formula, functional, remark, segregation energy from the same defect in bulk Al3Sc (negative if bound) [eV]
diffusion of the interstitial N along the Σ5 (310)[001] symmetric tilt grain boundary in L12 Al3Sc, r2SCAN meta-GGA, not checked against measurements, -1.17